{"compound": "kotulskite (palladium monotelluride)", "system": "+2.4% uniaxial deformation along [1-100], cell otherwise fixed", "method": "LDA", "remark": "doubtful", "average electron speed at the Fermi level [10⁵ m/s]": 5.851}